Computed values

Calculations on mobile holes (h⁺) in Ga4SnO8 (space group #12) with r²SCAN + spin-orbit coupling yield a Seebeck coefficient α for a doping density of 1e+18/cm³ at 300 K of 723 μV K⁻¹, a Seebeck coefficient α for a doping density of 1e+19/cm³ at 300 K of 525 μV K⁻¹, a Seebeck coefficient α for a doping density of 1e+20/cm³ at 300 K of 327 μV K⁻¹ and a Seebeck coefficient α for a doping density of 1e+21/cm³ at 300 K of 134 μV K⁻¹.
Calculations on mobile holes (h⁺) in Be2TeS (space group #122) with HSE06 + spin-orbit coupling yield a Seebeck coefficient α for a doping density of 1e+18/cm³ at 300 K of 455 μV K⁻¹, a Seebeck coefficient α for a doping density of 1e+19/cm³ at 300 K of 266 μV K⁻¹, a Seebeck coefficient α for a doping density of 1e+20/cm³ at 300 K of 128 μV K⁻¹ and a Seebeck coefficient α for a doping density of 1e+21/cm³ at 300 K of 59 μV K⁻¹.
Calculations on electrons in Li2C6H4O8S2·2H2O (space group P-1) with HSE06 + spin-orbit coupling (remark: The electrons are so heavy that they may hop rather than move in bands, which the calculation assumes) yield a Seebeck coefficient α for a doping density of 1e+18/cm³ at 300 K of -696 μV K⁻¹, a Seebeck coefficient α for a doping density of 1e+19/cm³ at 300 K of -498 μV K⁻¹, a Seebeck coefficient α for a doping density of 1e+20/cm³ at 300 K of -300 μV K⁻¹ and a Seebeck coefficient α for a doping density of 1e+21/cm³ at 300 K of -105 μV K⁻¹.
With r²SCAN + spin-orbit coupling, we obtain for mobile holes (h⁺) in WO3 (space group #57) a Seebeck coefficient α for a doping density of 1e+18/cm³ at 300 K of 665 μV K⁻¹, a Seebeck coefficient α for a doping density of 1e+19/cm³ at 300 K of 467 μV K⁻¹, a Seebeck coefficient α for a doping density of 1e+20/cm³ at 300 K of 270 μV K⁻¹ and a Seebeck coefficient α for a doping density of 1e+21/cm³ at 300 K of 95 μV K⁻¹.
With HSE06 + spin-orbit coupling, we obtain for mobile holes (h⁺) in SrCdGe (space group #62) a Seebeck coefficient α for a doping density of 1e+18/cm³ at 300 K of -28 μV K⁻¹, a Seebeck coefficient α for a doping density of 1e+19/cm³ at 300 K of -26 μV K⁻¹, a Seebeck coefficient α for a doping density of 1e+20/cm³ at 300 K of -1 μV K⁻¹ and a Seebeck coefficient α for a doping density of 1e+21/cm³ at 300 K of 18 μV K⁻¹.
Calculations on conduction electrons in Ca5Te4Se (space group #71) with r²SCAN + spin-orbit coupling yield a Seebeck coefficient α for a doping density of 1e+18/cm³ at 300 K of -489 μV K⁻¹, a Seebeck coefficient α for a doping density of 1e+19/cm³ at 300 K of -293 μV K⁻¹, a Seebeck coefficient α for a doping density of 1e+20/cm³ at 300 K of -117 μV K⁻¹ and a Seebeck coefficient α for a doping density of 1e+21/cm³ at 300 K of -32 μV K⁻¹.
With r²SCAN + spin-orbit coupling, we obtain for electrons in Ag5SbS4 (space group Cmc21) (remark: The undoped crystal's own electrons and holes change the coefficient by 10 μV/K or more up to 10¹⁸ per cm³ at 900 K, and the second set's often at heavier doping and lower temperature too. Those values hang on the gap, and on giving electrons and holes the same relaxation time. r2SCAN usually makes a gap too narrow. HSE06 gives these bands a gap of 1.54 eV) a Seebeck coefficient α for a doping density of 1e+18/cm³ at 300 K of -327 μV K⁻¹, a Seebeck coefficient α for a doping density of 1e+19/cm³ at 300 K of -151 μV K⁻¹ and a Seebeck coefficient α for a doping density of 1e+20/cm³ at 300 K of -68 μV K⁻¹.
With r²SCAN + spin-orbit coupling, we obtain for mobile holes (h⁺) in Ta2O5 (space group #59) a Seebeck coefficient α for a doping density of 1e+18/cm³ at 300 K of 667 μV K⁻¹, a Seebeck coefficient α for a doping density of 1e+19/cm³ at 300 K of 469 μV K⁻¹, a Seebeck coefficient α for a doping density of 1e+20/cm³ at 300 K of 271 μV K⁻¹ and a Seebeck coefficient α for a doping density of 1e+21/cm³ at 300 K of 101 μV K⁻¹.
Calculations on conduction electrons in BiSbTe3 (space group #160) with HSE06 + spin-orbit coupling yield a Seebeck coefficient α for a doping density of 1e+18/cm³ at 300 K of -83 μV K⁻¹, a Seebeck coefficient α for a doping density of 1e+19/cm³ at 300 K of -184 μV K⁻¹ and a Seebeck coefficient α for a doping density of 1e+20/cm³ at 300 K of -48 μV K⁻¹.
Calculations on mobile holes (h⁺) in ZnBeS2 (space group #115) with HSE06 + spin-orbit coupling yield a Seebeck coefficient α for a doping density of 1e+18/cm³ at 300 K of 517 μV K⁻¹, a Seebeck coefficient α for a doping density of 1e+19/cm³ at 300 K of 324 μV K⁻¹, a Seebeck coefficient α for a doping density of 1e+20/cm³ at 300 K of 155 μV K⁻¹ and a Seebeck coefficient α for a doping density of 1e+21/cm³ at 300 K of 53 μV K⁻¹.
With HSE06 + spin-orbit coupling, we obtain for electrons in CdGa4As4S (space group R3m) a Seebeck coefficient α for a doping density of 1e+18/cm³ at 300 K of -171 μV K⁻¹ and a Seebeck coefficient α for a doping density of 1e+19/cm³ at 300 K of -52 μV K⁻¹.
With HSE06 + spin-orbit coupling, we obtain for conduction electrons in Y2MoSiO8 (space group #82) a Seebeck coefficient α for a doping density of 1e+18/cm³ at 300 K of -679 μV K⁻¹, a Seebeck coefficient α for a doping density of 1e+19/cm³ at 300 K of -481 μV K⁻¹, a Seebeck coefficient α for a doping density of 1e+20/cm³ at 300 K of -283 μV K⁻¹ and a Seebeck coefficient α for a doping density of 1e+21/cm³ at 300 K of -94 μV K⁻¹.
With HSE06 + spin-orbit coupling, we obtain for mobile holes (h⁺) in cristobalite-like GeSe2 (space group #122) a Seebeck coefficient α for a doping density of 1e+18/cm³ at 300 K of 443 μV K⁻¹, a Seebeck coefficient α for a doping density of 1e+19/cm³ at 300 K of 254 μV K⁻¹, a Seebeck coefficient α for a doping density of 1e+20/cm³ at 300 K of 119 μV K⁻¹ and a Seebeck coefficient α for a doping density of 1e+21/cm³ at 300 K of 80 μV K⁻¹.
With r²SCAN + spin-orbit coupling, we obtain for holes in CdC10N2H8I2 (space group Cmmm) a Seebeck coefficient α for a doping density of 1e+18/cm³ at 300 K of 607 μV K⁻¹, a Seebeck coefficient α for a doping density of 1e+19/cm³ at 300 K of 409 μV K⁻¹, a Seebeck coefficient α for a doping density of 1e+20/cm³ at 300 K of 213 μV K⁻¹ and a Seebeck coefficient α for a doping density of 1e+21/cm³ at 300 K of 17 μV K⁻¹.
Calculations on mobile holes (h⁺) in Zn2SnSiN4 (space group #31) with HSE06 + spin-orbit coupling yield a Seebeck coefficient α for a doping density of 1e+18/cm³ at 300 K of 610 μV K⁻¹, a Seebeck coefficient α for a doping density of 1e+19/cm³ at 300 K of 413 μV K⁻¹, a Seebeck coefficient α for a doping density of 1e+20/cm³ at 300 K of 224 μV K⁻¹ and a Seebeck coefficient α for a doping density of 1e+21/cm³ at 300 K of 72 μV K⁻¹.
With r²SCAN + spin-orbit coupling, we obtain for mobile holes (h⁺) in tetragonal LaOF (space group #129) a Seebeck coefficient α for a doping density of 1e+18/cm³ at 300 K of 764 μV K⁻¹, a Seebeck coefficient α for a doping density of 1e+19/cm³ at 300 K of 566 μV K⁻¹, a Seebeck coefficient α for a doping density of 1e+20/cm³ at 300 K of 368 μV K⁻¹ and a Seebeck coefficient α for a doping density of 1e+21/cm³ at 300 K of 180 μV K⁻¹.